First-principles data

Within r2SCAN+rVV10 with HSE06 band edges, a GeS/WSi2N4 van der Waals heterostructure (remark: this method failed a lab check: barrier for holes) is found to have a VBO (WSi2N4 relative to GeS) of -0.272 eV.
Within r2SCAN+rVV10 with HSE06 band edges, a GeBi2Te4/BiTeCl van der Waals heterostructure (remark: unreliable, as it has next to no gap; this method failed a lab check: barrier for holes) is found to have a VBO (BiTeCl relative to GeBi2Te4) of -1.791 eV.